First-principles data

compound, case, method, remark, "ΔΔE_TS (covered − clean, each vs. gas phase) [eV]"
reaction Ru(acac)2(CO)2* → Ru(acac)(CO)2* + acac* on Ru(0001) precovered with 5.7 NH per nm², "1.59 nm² cell, acac: acetylacetonate", rev-vdW-DF2, this method missed its lab check on clean surfaces' barriers; DFT didn't follow the whole path; the clean surface's value is doubtful, 0.76
the reaction Rh(acac)3* → Rh(CH3C(O)CHC(CH2)O)(acac)2* + H* on Rh(111) precovered with 15.9 Si per nm², "1.57 nm² cell, acac: acetylacetonate", optB88-vdW//rev-vdW-DF2, the same calculation in rev-vdW-DF2 missed its lab check on clean surfaces' barriers; it binds differently on the clean surface; the clean surface's cell may differ in width, 2.78
H-H bond scission in adsorbed H2 to give 2 H* on Mo(321) precovered by 16.2 Si nm⁻², slab cell with a surface area of 1.11 nm², r2SCAN+rVV10//rev-vdW-DF2, the same calculation in rev-vdW-DF2 missed its lab check on clean surfaces' barriers; it binds differently on the clean surface, 1.10
ALD surface step N2H4* + F* → NH2NH* + HF* on Ir(111) with 7.8 nm⁻² of preadsorbed F, slab cell with a surface area of 1.03 nm², RPBE//rev-vdW-DF2, -, -0.95
reaction Cu(dmap)2* → Cu(CH3N(CH3)CH2C(CH3)O)(dmap)* + H* on Al-terminated θ-CuAl2(001) precovered with 1.6 dmap per nm², "1.83 nm² cell, dmap: 1-dimethylamino-2-propoxide", optB88-vdW//rev-vdW-DF2, "the same calculation in rev-vdW-DF2 missed its lab check on clean surfaces' barriers; the layer rearranges into a higher form than its reference, and a lower one may exist; it binds differently on the clean surface", 0.96
reaction H2* → 2 H* on Ni/Si-terminated NiSi(111) precovered with 5.2 H per nm², slab cell with a surface area of 1.16 nm², optB88-vdW//rev-vdW-DF2, "the same calculation in rev-vdW-DF2 missed its lab check on clean surfaces' barriers; the layer rearranges into a higher form than its reference, and a lower one may exist; the search may have missed a lower arrangement of the layer; it binds differently on the clean surface", 0.48